- Nb7Rh (space group R-3m, no. 166): r2SCAN unscreened free-electron (Drude) plasma energy 5.84 eV, lowest plasmon frequency 10.78 eV, plasmonic quality factor −ε1/ε2 at 633 nm 0.39, total solar absorptance of an opaque surface 30 %, visible light transmission (VLT) through a 10 nm film 16 %, hyperbolic bandwidth 0.00 eV